compound & system & method & shortest bond of Y (at its best place at the wall) [Å] & Bader charge of Y (at its best place at the wall) [e] & shortest bond of Y (in its preferred domain) [Å] & Bader charge of Y (in its preferred domain) [e] \\
\hline
Y_Zn substitutional defect at the 180° DW on (21$\bar{3}$0) in wz-ZnO & an IDB* with a kink every 2½ cells, whose step moves those kinks, charge +1, one defect per 89 Å² of wall & r2SCAN+rVV10 & 2.12 & 2.17 & 2.13 & 2.16 \\